First-principles data

At the optB88-vdW level, ZnGeS₂ (P4mm, #99) (in the unit cell of ZnSnS₂) (remark: doubtful) shows a density of electronic states g(E) within roughly 0.2 eV on either side of the Fermi level of 0.131 states/eV per atom. According to PBE, MgHg$_{3}$Zn$_{2}$S$_{6}$ (#156) (uniaxial [0001] strain of -2.25%) has a calculated band gap of 0.38 eV.